Calculated properties

With r2SCAN, we obtain for silicon-on-tungsten-site plus tungsten monovacancy pair in WSi2 in I4/mmm (remark: this method missed its lab check on diffusion in compounds; a lower path may exist; may not be converged with the cell's size) a sum of defect formation energy and basal-plane migration barrier, stoichiometric crystal at 300 °C of 10.49 eV and a c-axis diffusion activation energy Q, E_f + E_m, stoichiometric composition at 300 °C of 12.61 eV.